DFT results

| crystal | case | method | remark | result |
|---|---|---|---|---|
| O diffusion along the coincidence interface of Cu(111) with bcc Ta(110) | commensurate 14:10 supercell, rotated 10.2°, with Ta strained 3.1%/-2.7% | r2SCAN | this method missed its lab check; an idealized interface | activation energy for migration of interstitial O along [-101] 1.80 eV; activation energy for migration of interstitial O along [1-21] 1.80 eV |
| O diffusion along the coincidence interface of Rh(111) with O-terminated α-quartz SiO2(0001) | near-coincidence 13:4 cell, rotated through 13.9°, SiO2 layer under -1.5% and -1.5% in-plane strain | RPBE | the same calculation in r2SCAN missed its lab check; an idealized interface | activation energy for migration of interstitial O along [-101] 1.82 eV; activation energy for migration of interstitial O along [1-21] 1.82 eV |
| O lattice diffusion in face-centred cubic Rh | - | RPBE | the same calculation in r2SCAN missed its lab check | migration barrier of the interstitial O 1.33 eV |
| O diffusion along the coincidence interface of Rh(111) with two sheets of graphene | matched at 13:16 surface cells, rotated by 13.9°, graphene strained by -1.6% and -1.6% | rev-vdW-DF2 | the same calculation in r2SCAN missed its lab check; an idealized interface | activation energy for migration of interstitial O along [-101] 0.73 eV; activation energy for migration of interstitial O along [1-21] 0.73 eV |
| O GB diffusion in fcc Al (along the Σ3(112)[1-10] STGB) | - | r2SCAN | this method missed its lab check | activation energy for migration of interstitial O along [1-10] 0.54 eV; activation energy for migration of interstitial O along [11-1] 1.12 eV |